DFT results

1. CuAsSe [Pbcn, no. 60], share: 35: HSE06 with 35% exact exchange HSE06 band gap with 35% exact exchange 0.97 eV